{"formula": "Mn2IrO6", "sg": "P-421m", "xc": "r²SCAN+U", "density ρ [g/cc]": 7.56, "energy above the convex hull of competing phases [meV/atom]": 6, "electronic density of states at the Fermi level N(E_F) [per eV per atom]": 0.19}
{"formula": "Pt₂TiGe", "sg": "Pmmn", "xc": "DFT-r2SCAN", "density ρ [g/cc]": 12.56, "energy above the convex hull of competing phases [meV/atom]": 71, "E_coh [eV/atom]": 5.78, "electronic density of states at the Fermi level N(E_F) [per eV per atom]": 0.27}
{"formula": "gamma-Ca₂SiO₄", "xc": "DFT-r2SCAN", "density ρ [g/cc]": 2.98, "energy above the convex hull of competing phases [meV/atom]": -24, "E_coh [eV/atom]": 6.21, "measured": "density = 2.97 g/cm³ (γ, 298 K)"}
{"formula": "Ge₃C₃Sb₂", "sg": "P3m1", "xc": "r²SCAN+rVV10", "density ρ [g/cc]": 4.79, "energy above the convex hull of competing phases [meV/atom]": 76, "E_coh [eV/atom]": 5.04, "electronic density of states at the Fermi level N(E_F) [per eV per atom]": 0.05}